First-principles data

Compound; Case; Functional; Remark; Reaction barrier measured from the adsorbed initial state [eV]; Transition-state energy minus the sum of the isolated reactant energies [eV]; Reverse barrier from the adsorbed products [eV]; Effective activation energy Ea,eff (largest rise from any state to any subsequent state, desorption included) [eV]
amorphous SiO2 with a free OH density of 1.4 nm⁻²; etch step (*O)3Si(OH) + H2O(g) + H2O(g) → (*O)2Si(OH)2 + *OH + H2O(g) (H2O breaking the Si-O back bond, with a second H2O as the proton's relay), scission of the 1.66 Å bond at the Si with starting Si-O bonds of 1.62, 1.63, 1.65 and 1.66 Å, in-plane cell area 1.45 nm²; HSE06-D3(BJ)//r²SCAN+rVV10; "r2SCAN+rVV10 missed its lab check on barriers; one patch of a glass that a learned potential made; one site of one small amorphous model; the barrier may be largely the molecule's release from another site; the surface is metastable, as it has a lower form"; 0.48; -0.84; 1.35; 0.48